First-principles data

When LuSF (R-3m) is calculated with DFT (r2SCAN), the ⟨V_Bader⟩(Lu) is 12.9 Å³, the ⟨V_Bader⟩(S) is 29.4 Å³ and the ⟨V_Bader⟩(F) is 12.5 Å³.